Computed values

Compound & Space group & Theory & Remark & Lowest Γ-point phonon frequency excluding acoustic modes (imaginary reported as negative) [1/cm] \\
\hline
Br6GeSbTl & P312 & DFT-PBEsol & - & 14.89 \\
Ga4Mn5Zn & P4/mmm & DFT-PBEsol & - & 66.64 \\
Al3Cu4W & P4/mmm & PET-OMat-S (machine-learned potential) & doubtful: it relaxed to a cell whose proportions differ from the given one's by over 8% & 72.41 \\
Co2Na3O6Sb & C2/m & DFT-PBEsol & - & 149.0 \\
MoReS6Ta & Cm & PET-OMAD-S+D3(BJ) (machine-learned potential) & - & 106.5 \\
AlBi2Ga & I-42d & PET-OMat-S (machine-learned potential) & - & 33.08 \\
HfInSc2 & P4/mmm & DFT-PBEsol & - & 93.62 \\
La2Pd2RhSn3Y & Amm2 & DFT-PBEsol & - & 84.90 \\
AgCu2Mg & I4/mmm & PET-MAD-S 1.6 (machine-learned potential) & - & 118.9 \\
Hf2Ni2Zn3 & C2/m & PET-OMat-S (machine-learned potential) & - & 99.71 \\
Fe4GaZn & C2/m & PET-OMat-S (machine-learned potential) & - & 96.66 \\
Co3Cu4 & Imm2 & MEAM (force field) & - & 77.97 \\
La2ScY & R3m & SevenNet-0 (machine-learned potential) & - & 25.00 \\
Ag2Cl6MnPb & R-3 & PET-OMat-S (machine-learned potential) & - & 14.52 \\
GeBiTe3 & P21/m & rVV10 & - & 31.52 \\
AsCsPb & R3m & PET-OMAD-S+D3(BJ) (machine-learned potential) & - & 66.71 \\
IrRhSi2Zn4 & P-6m2 & DFT-PBEsol & - & 75.97 \\
Ge2V3W3 & R32 & DFT-PBEsol & - & 129.0 \\
CoPtZn2 & Fm-3m & PET-OMat-S (machine-learned potential) & - & 147.1 \\
InZr5 & Cmmm & DFT-PBEsol & - & 94.88 \\
AlCa4Zn2 & R-3m & DFT (LDA) & - & 85.89 \\
Sc4InAl & P-6m2 & MACE-MPA-0 (machine-learned potential) & - & 82.27 \\
AuBaMg2Pt & I4mm & PET-MAD-S 1.6 (machine-learned potential) & - & 75.28 \\
AuPd5 & C2/m & EAM (force field) & - & 76.61 \\
AsNbO4 & P-1 & rVV10 & - & 121.5 \\
N2V3 & R-3c & PET-OMAD-S (machine-learned potential) & - & 173.7 \\
Ag3W5 & Immm & PET-OMat-S (machine-learned potential) & - & 47.38 \\
CuSc2Se & Cmcm & PET-OMAD-S (machine-learned potential) & - & 64.04 \\
GeNiPt5Si2 & I-4m2 & PET-OMat-S (machine-learned potential) & - & 55.81 \\
Re2STe3 & P-1 & rVV10 & - & 88.93 \\
TaWS4 & Pmmn & rVV10 & - & 20.36 \\
CrO5P & P4/n & rVV10 & - & 139.9 \\